Computed values

When a Zn atom (bonded to 4 O; 3.55 Å from the defect) at interstitial H (charge -1; as a hydroxyl; nearest metals Ga at 2.4 Å, Zn at 2.5 Å, In at 2.6 Å, Zn at 2.8 Å and Zn at 2.8 Å) in a-InGaZnO (In:Ga:Zn = 1:3:2) is calculated with r2SCAN (remark: not checked against measurements; a learned potential made the glass; metals trap two of the electrons, and in HSE06 such forms are almost never as stable as charge +1; without the cell's charged background, about 0.2 eV higher per unit of positive charge; with the core hole its sign may differ), the initial-state Zn 1s core-level shift (CLS) from the mean Zn binding energy in the defect-free film is -0.02 eV and the change in the atom's initial-state Zn 1s binding energy on introducing the defect is -0.02 eV.

When the band of the symmetric Ru-C stretch of CH bonded to two C and Ru (mixed with the bend of OH bonded to Hf and Ru; one mode per cell) at the reacting site after the step O-H* + Ru(EtCp)(dmpd) → O-Ru(EtCp)* + Hdmpd (dmpd = 2,4-dimethylpentadienyl) on hydroxylated (-111) surface of monoclinic HfO2 with 2.3 terminal OH/nm² and 2.3 bridging OH/nm² (1.3 nm² per periodic cell) is calculated with PBEsol (remark: such values missed their lab check in r2SCAN+rVV10; the product may have lower forms), the vibrational frequency in the harmonic approximation is 374 cm⁻¹.

When a single Ag adatom at an A step (with a square microfacet) of Os(0001) is calculated with transition-state theory on r2SCAN+rVV10 (remark: this method missed its lab check on barriers), the per-path rate constant for interlayer hopping down the step at 25 °C is 4.6e+08 s⁻¹, the per-path rate constant for interlayer hopping down the step at 100 °C is 2.3e+09 s⁻¹, the per-path rate constant for interlayer hopping down the step at 250 °C is 1.4e+10 s⁻¹ and the per-path rate constant for interlayer hopping down the step at 400 °C is 3.8e+10 s⁻¹.

When a Zn atom (bonded to 4 O; 2.97 Å from the defect) at an O vacancy (charge 0; the missing O was bonded to 3 In and 1 Ga; nearest metals In at 1.5 Å, Ga at 1.8 Å, In at 2.3 Å, In at 2.4 Å and Zn at 3.0 Å) in a-InGaZnO (In:Ga:Zn = 3:1:2) is calculated with HSE06 on r2SCAN geometries (remark: such values missed their lab check; a learned potential made the glass; it may ionize in a larger cell), the ⁶⁷Zn quadrupole coupling C_Q (eQV_zz/h) is 27.1 MHz.

When a loss peak (mostly the O-H stretch of OH bonded to Zr; the higher in wavenumber of 2 such) in the infrared difference spectrum (after less before, reacting groups only, field normal to the surface, 20 cm-1 line width) of the step Zr-O-H* + Hf(NMe2)4 → Zr-O-Hf(NMe2)3* + HNMe2 (earlier: ZrCl4 binds at O-H and loses Cl as HCl, then H2O replaces the grafted group's Cl with OH, releasing HCl (three times)) on (101)-oriented alpha-cristobalite SiO2 with 4.9 Q3 Si-OH surface sites per nm² (1.6 nm² per periodic cell) is calculated with r2SCAN+rVV10 (remark: such values missed their lab check in r2SCAN+rVV10; the product may have lower forms), the vibrational frequency in the harmonic approximation is 3917 cm⁻¹.

When the Sc–Mn complex (Sc_Ga–Mn_Ga) in wurtzite gallium nitride (space group P63mc) (charge 0, spin 2, about Cs symmetry, nucleus: N with 3 Ga at 1.95 Å and 1 Mn at 2.04 Å, 2.04 Å from the atom with the most spin) is calculated with r2SCAN on HSE06 geometries, the ¹⁴N nuclear quadrupole coupling constant is -1.25 MHz and the integrated spin magnetization in the atom's Voronoi volume is 0.082 electrons.

When substitutional P on the Al site (P_Al) in 2H-aluminum nitride (charge -1, spin 1/2, about Cs symmetry, nucleus: Al with 4 N at 1.87 to 1.90 Å, 6.63 Å from the atom with the most spin, mean of 2 alike) is calculated with r2SCAN on HSE06 geometries (remark: this charge is never the stable one; rough, as it's sensitive to the k-mesh; the isotropic part lacks core polarization), the ²⁷Al isotropic hyperfine coupling constant is 7.33 MHz and the ²⁷Al anisotropic hyperfine constant b (A∥ = a + 2b) is 0.25 MHz.

When an O atom (bonded to 4 In at 2.13 to 2.24 Å) in a-InGaZnO (In:Ga:Zn = 10:1:1) (quenched sample no. 5, free of defects) is calculated with r2SCAN (remark: such values missed their lab check; a learned potential made the glass), the ¹⁷O C_Q is -2.24 MHz and the EFG tensor asymmetry is 0.75.

We ran r2SCAN+rVV10 on rescaled rev-vdW-DF2 geometries on substitutional Rh at a site 4.6 Å below the Ru(10-10) surface (remark: the same calculation in rev-vdW-DF2 missed its lab check on pure metals) and found that its substitutional formation energy E_form (Rh supplied by solid rhodium, Ru removed to solid ruthenium) is -0.06 eV.

When titanium on Sc sites in the Al3Sc(111) / N-terminated TiN(111) coincidence interface (ground-state solute site, one solute per 0.87 nm² of interface, lattice-matched at 1:4 surface cells with a 0° twist, TiN strained by -3.4% and -3.4%) is calculated with r2SCAN (remark: an idealized interface, with no sites tried inside the TiN), the closest Ti-N separation at the solute atom is 2.14 angstrom, the closest Ti-Al separation at the solute atom is 2.75 angstrom and the Voronoi cell volume of the Ti solute is 12.8 Å3.

When the band of the skeletal bend at CH bonded to two C and Hf (the lower in wavenumber of 2 such; 2 modes per cell) at the reacting site after the step HfCp(NMe2)3 → Hf(C5H5)(NMe2)2* + NMe2* on bare p(2x2) Si(100) slab with buckled Si–Si dimers (1.2 nm² per periodic cell) is calculated with r2SCAN+rVV10 (remark: the product may have lower forms), the minimum harmonic wavenumber among the band's modes is 619 cm⁻¹ and the upper end of the band's harmonic frequency range is 630 cm⁻¹.

We ran HSE06 on the Se–Be complex (Se_As–Be_Ga) in zinc-blende gallium arsenide (lowest-energy configuration for each charge state) and found that its relaxation volume ΔV_rel of the 0 charge state is -10.8 Å3, its dE_f/dε for biaxial strain in the (001) plane, tension positive, q = 0 is 56 meV/%, its rate of change of the formation energy with uniaxial-stress tensile strain along [110], q = 0, lowest value over orientations is 27 meV/% and its strain derivative of the defect formation energy for uniaxial stress along [110] (tensile strain positive), charge state 0, maximum over defect orientations is 28 meV/%.